Q: What does DFT (r2SCAN) give for a Zn atom (bonded to 4 O; 3.90 Å from the defect) at an O vacancy holding two H (charge 0; as two H on metals; the missing O was bonded to 2 In and 2 Zn; nearest metals Zn at 2.1 Å, In at 2.2 Å, Zn at 2.6 Å, In at 3.2 Å and Ga at 3.4 Å) in low-density amorphous InGaZnO$_4$ (5.24 g/cm³) (remark: not checked against measurements; a learned potential made the glass; includes a lasting rearrangement of the glass; with the core hole its sign may differ)?
A: The initial-state Zn 1s binding-energy shift (relative to its element's mean in the defect-free film) is 0.18 eV and the initial-state Zn 1s binding-energy shift (relative to the same atom without the defect) is 0.03 eV.